Calculated properties

Nb<sub>6</sub>Mo<sub>5</sub>Os intermetallic (#71), (123) face by r²SCAN => surface formation energy 2.83 J/m^2
silver cadmium indium sulfide (AgCd<sub>2</sub>InS<sub>4</sub>) (#31), (120) face by r²SCAN+rVV10 => surface formation energy 0.51 J/m^2
CoPd<sub>3</sub> intermetallic (#62) by r²SCAN => V/N 14.3 Å³/atom
HfTiO<sub>4</sub> (hafnium titanate) (#18) by HSE06 => V/N 11.2 Å³/atom